Simulation summary

CrCaO4 (space group I41/amd), (110) slab, 10.4 Å thick film
functional: B3LYP
remark: doubtful
electron affinity χ: 4.87 eV

ordered HgTe0.25Se0.75 (space group P-43m)
functional: Stillinger-Weber (force field)
Voigt–Reuss–Hill shear modulus: 17.40 GPa
E_VRH: 46.68 GPa
largest normal-mode wavenumber at the simulation cell's Brillouin-zone center: 210.7 cm⁻¹
energy relative to the composition-weighted average of HgTe and HgSe in their F-43m forms: 6.603 meV/atom
Voigt-Reuss-Hill Poisson ratio ν_VRH: 0.341
longitudinal sound speed in the polycrystalline material: 2.965 km s⁻¹

SnSSe (space group P-3m1), 2D slab, layer count 2
functional: PBE+D3(BJ)+SOC
electron affinity χ: 5.12 eV

BiSbSeTe2 (space group P21/m), 2D slab, 1L
functional: LDA
IP: 5.21 eV